DFT results

## ZrTiSi4 in Amm2
LAK results
formation enthalpy: -0.48 eV per atom

## InCu5Sn2 in Amm2
vdW-DF-cx results
remark: doubtful: it includes the strain energy of another functional's geometry
formation enthalpy: 0.13 eV per atom

## PdCu4Sb in F-43m
r²SCAN-L results
formation enthalpy: 0.00 eV per atom

## Ag3Co3SeS5 in Cm
DFT-PBEsol results
formation enthalpy: -0.35 eV per atom

## Ta3WMo2 in P4/mmm
WC results
formation enthalpy: -0.16 eV per atom

## TaAg2In in F-43m
rMS-RPBEl results
formation enthalpy: 0.40 eV per atom

## In2AsPSe8 in P1
r²SCAN+D3(BJ) results
formation enthalpy: -0.29 eV per atom

## YRu2Cu2C in P4/mmm
DFT (LDA) results
remark: doubtful: it includes the strain energy of another functional's geometry
formation enthalpy: -0.06 eV per atom

## ZrSi2Ge in I4/mmm
DFT-HSE06 results
remark: doubtful: it includes the strain energy of another functional's geometry
formation enthalpy: -0.14 eV per atom

## Mg3Zr in P4/mmm
DFT-HSE06 results
remark: doubtful: it includes the strain energy of another functional's geometry
formation enthalpy: 0.01 eV per atom

## Mg5CdO6 in P4/mmm
DFT-r2SCAN results
formation enthalpy: -2.66 eV per atom

## MgPd3Au2 in P-3m1
DFT-HSE06 results
formation enthalpy: -0.49 eV per atom